First-principles data

When Ge (Fd-3m) doped with 0.781 at.% substitutional V (3.4×10²⁰ cm⁻³) (neutral dopants on a regular lattice, r2SCAN cell of the dopant-free crystal, SOC off, L valley used for the CBM) is calculated with TASK on r2SCAN geometries (remark: not checked against measurements), the shift of the valence band maximum on doping, referenced to the host atomic cores is -0.038 eV, the remaining spectral weight at the top of the valence band is 90 %, the proportion of the VBM wavefunction residing on V is 4.6 %, the spin splitting at the top of the valence band (E_minority − E_majority) is 0.098 eV, the host-core-aligned shift of the conduction band minimum (CBM) with doping is 0.043 eV and the unfolded spectral weight of the conduction band minimum is 94 %. When F-43m GaP containing 7.7×10²⁰ cm⁻³ of O_P defects (3.12% of P sites) (regularly spaced neutral dopants, constrained to the pristine r2SCAN cell, no SO coupling) is calculated with LAK on r2SCAN geometries (remark: not checked against measurements), the shift of the valence band maximum on doping, referenced to the host atomic cores is -0.071 eV, the remaining spectral weight at the top of the valence band is 94 %, the proportion of the VBM wavefunction residing on O is 1.0 %, the host-core-aligned shift of the conduction band minimum (CBM) with doping is 0.050 eV, the unfolded spectral weight of the conduction band minimum is 93 % and the CBM weight on O is 0.2 %. We ran r2SCAN meta-GGA on niobium-doped GeO₂ in the rutile (P42/mnm) structure (Nb on 4.17% of Ge sites, 1.5×10²¹ Nb atoms per cm³) (regularly spaced neutral dopants, constrained to the pristine r2SCAN cell, no SO coupling) (remark: not checked against measurements) and found that its shift of the valence band maximum on doping, referenced to the host atomic cores is -0.021 eV, its remaining spectral weight at the top of the valence band is 99 %, its proportion of the VBM wavefunction residing on Nb is 0.1 %, its spin splitting at the top of the valence band (E_minority − E_majority) is -0.001 eV, its host-core-aligned shift of the conduction band minimum (CBM) with doping is 0.210 eV and its unfolded spectral weight of the conduction band minimum is 92 %. We ran TASK on r2SCAN+rVV10 geometries on 2H-MoSe2 (P63/mmc) with F on 1% of the Se sites (3.2×10²⁰ cm⁻³) (bulk layered crystal, periodic array of neutral dopants, at the undoped r2SCAN+rVV10 lattice, site symmetry m, no spin-orbit coupling) (remark: not checked against measurements; another form is close in energy, and other methods may prefer it) and found that its shift of the valence band maximum on doping, referenced to the host atomic cores is -0.002 eV, its remaining spectral weight at the top of the valence band is 99 %, its proportion of the VBM wavefunction residing on F is 0.1 %, its spin splitting at the top of the valence band (E_minority − E_majority) is 0.012 eV, its host-core-aligned shift of the conduction band minimum (CBM) with doping is -0.003 eV and its unfolded spectral weight of the conduction band minimum is 88 %. When wurtzite CdSe (P63mc) with I on 1.39% of the Se sites (2.4×10²⁰ cm⁻³) (periodic array of neutral dopants, at the undoped r2SCAN+rVV10 lattice, no spin-orbit coupling) is calculated with LAK on r2SCAN geometries (remark: not checked against measurements), the shift of the valence band maximum on doping, referenced to the host atomic cores is -0.018 eV, the remaining spectral weight at the top of the valence band is 99 %, the proportion of the VBM wavefunction residing on I is 0.2 %, the host-core-aligned shift of the conduction band minimum (CBM) with doping is -0.011 eV, the unfolded spectral weight of the conduction band minimum is 100 % and the CBM weight on I is 0.4 %. When Ce-doped anatase TiO₂ (I41/amd) with 3.12% of the Ti sites substituted (9.1×10²⁰ cm⁻³) (regularly spaced neutral dopants, constrained to the pristine r2SCAN cell, no SO coupling) is calculated with TASK on r2SCAN geometries (remark: not checked against measurements), the shift of the valence band maximum on doping, referenced to the host atomic cores is -0.011 eV, the remaining spectral weight at the top of the valence band is 96 %, the proportion of the VBM wavefunction residing on Ce is 1.7 %, the host-core-aligned shift of the conduction band minimum (CBM) with doping is 0.041 eV, the unfolded spectral weight of the conduction band minimum is 93 % and the CBM weight on Ce is 0.2 %. When γ-InSe (R3m) with Ge on 3.12% of the In sites (5.3×10²⁰ cm⁻³) (bulk layered crystal, periodic array of neutral dopants, site beside 3 Se and 1 In (in its layer's upper half, along z), at the undoped r2SCAN+rVV10 lattice, site symmetry 3m, no spin-orbit coupling) is calculated with TASK on r2SCAN+rVV10 geometries (remark: not checked against measurements; another form is close in energy, and other methods may prefer it), the shift of the valence band maximum on doping, referenced to the host atomic cores is -0.015 eV, the remaining spectral weight at the top of the valence band is 99 %, the proportion of the VBM wavefunction residing on Ge is 0.5 % and the spin splitting at the top of the valence band (E_minority − E_majority) is 0.015 eV. We ran LAK on r2SCAN geometries on AlP (F-43m) with Ge on 1.56% of the Al sites (3.8×10²⁰ cm⁻³) (periodic array of neutral dopants, at the undoped r2SCAN lattice, no spin-orbit coupling) (remark: not checked against measurements; dopant states pin the Fermi level, so the carrier count is an estimate) and found that its shift of the valence band maximum on doping, referenced to the host atomic cores is -0.012 eV, its remaining spectral weight at the top of the valence band is 99 %, its proportion of the VBM wavefunction residing on Ge is 0.2 %, its spin splitting at the top of the valence band (E_minority − E_majority) is 0.003 eV, its host-core-aligned shift of the conduction band minimum (CBM) with doping is -0.018 eV and its unfolded spectral weight of the conduction band minimum is 99 %. We ran LAK on r2SCAN geometries on ZnO (P63mc) with Hf on 6.25% of the Zn sites (2.6×10²¹ cm⁻³) (periodic array of neutral dopants, at the undoped r2SCAN lattice, site symmetry 3m, no spin-orbit coupling) (remark: not checked against measurements; another form is close in energy, and other methods may prefer it) and found that its shift of the valence band maximum on doping, referenced to the host atomic cores is 0.009 eV, its remaining spectral weight at the top of the valence band is 63 %, its proportion of the VBM wavefunction residing on Hf is 0.1 %, its host-core-aligned shift of the conduction band minimum (CBM) with doping is -0.142 eV, its unfolded spectral weight of the conduction band minimum is 94 % and its CBM weight on Hf is 2.7 %. When molybdenum-doped GeO₂ in the rutile (P42/mnm) structure (Mo on 4.17% of Ge sites, 1.5×10²¹ Mo atoms per cm³) (regularly spaced neutral dopants, constrained to the pristine r2SCAN cell, no SO coupling) is calculated with TASK on r2SCAN geometries (remark: not checked against measurements), the shift of the valence band maximum on doping, referenced to the host atomic cores is -0.024 eV, the remaining spectral weight at the top of the valence band is 99 %, the proportion of the VBM wavefunction residing on Mo is 0.1 %, the spin splitting at the top of the valence band (E_minority − E_majority) is 0.003 eV, the host-core-aligned shift of the conduction band minimum (CBM) with doping is 0.184 eV and the unfolded spectral weight of the conduction band minimum is 94 %. When BAs (F-43m) with a substitutional zinc concentration of 2.3×10²¹ cm⁻³ (6.25% of the boron sublattice) (regularly spaced neutral dopants, constrained to the pristine r2SCAN cell, no SO coupling) is calculated with HSE06 on r2SCAN geometries (remark: not checked against measurements), the shift of the valence band maximum on doping, referenced to the host atomic cores is 0.474 eV, the remaining spectral weight at the top of the valence band is 82 %, the proportion of the VBM wavefunction residing on Zn is 7.1 %, the host-core-aligned shift of the conduction band minimum (CBM) with doping is 0.155 eV, the unfolded spectral weight of the conduction band minimum is 95 % and the CBM weight on Zn is 3.4 %. We ran HSE06 on r2SCAN geometries on F-43m BAs containing 5.7×10²⁰ cm⁻³ of Ge_B defects (1.56% of B sites) (regularly spaced neutral dopants, constrained to the pristine r2SCAN cell, no SO coupling) (remark: not checked against measurements) and found that its shift of the valence band maximum on doping, referenced to the host atomic cores is -0.019 eV, its remaining spectral weight at the top of the valence band is 99 %, its proportion of the VBM wavefunction residing on Ge is 0.9 %, its host-core-aligned shift of the conduction band minimum (CBM) with doping is -0.082 eV, its unfolded spectral weight of the conduction band minimum is 98 % and its CBM weight on Ge is 3.2 %. We ran LAK on r2SCAN+rVV10 geometries on N-doped HfS₂ (P3̅m1), 5.56% N_S, 1.7×10²¹ cm⁻³ (layered bulk, periodic dopants (q = 0), undoped r2SCAN+rVV10 cell, w/o SOC) (remark: not checked against measurements) and found that its shift of the valence band maximum on doping, referenced to the host atomic cores is -0.029 eV, its remaining spectral weight at the top of the valence band is 93 %, its proportion of the VBM wavefunction residing on N is 0.5 %, its host-core-aligned shift of the conduction band minimum (CBM) with doping is 0.232 eV, its unfolded spectral weight of the conduction band minimum is 85 % and its CBM weight on N is 0.7 %. We ran TASK on r2SCAN geometries on the P42/mnm phase of SnO₂ in which lead substitutes for 2.08% of the tin atoms (5.7×10²⁰ dopants per cm³) (regularly spaced neutral dopants, constrained to the pristine r2SCAN cell, no SO coupling) (remark: not checked against measurements) and found that its shift of the valence band maximum on doping, referenced to the host atomic cores is -0.006 eV, its remaining spectral weight at the top of the valence band is 100 %, its proportion of the VBM wavefunction residing on Pb is 0.0 %, its host-core-aligned shift of the conduction band minimum (CBM) with doping is -0.110 eV, its unfolded spectral weight of the conduction band minimum is 95 % and its CBM weight on Pb is 7.1 %. We ran r2SCAN meta-GGA on F-43m ZnTe containing 5.6×10²⁰ cm⁻³ of N_Te defects (3.12% of Te sites) (periodically repeated neutral impurity, at the pure host's r2SCAN+rVV10 lattice constants, SOC not included) (remark: not checked against measurements) and found that its shift of the valence band maximum on doping, referenced to the host atomic cores is -0.009 eV, its remaining spectral weight at the top of the valence band is 94 %, its proportion of the VBM wavefunction residing on N is 1.3 %, its host-core-aligned shift of the conduction band minimum (CBM) with doping is -0.458 eV, its unfolded spectral weight of the conduction band minimum is 58 % and its CBM weight on N is 5.0 %. When BP (F-43m) with a substitutional selenium concentration of 1.3×10²¹ cm⁻³ (3.12% of the phosphorus sublattice) (regularly spaced neutral dopants, constrained to the pristine r2SCAN cell, no SO coupling) is calculated with LAK on r2SCAN geometries (remark: not checked against measurements), the shift of the valence band maximum on doping, referenced to the host atomic cores is -0.073 eV, the remaining spectral weight at the top of the valence band is 99 %, the proportion of the VBM wavefunction residing on Se is 1.4 %, the host-core-aligned shift of the conduction band minimum (CBM) with doping is -0.094 eV, the unfolded spectral weight of the conduction band minimum is 98 % and the CBM weight on Se is 3.7 %.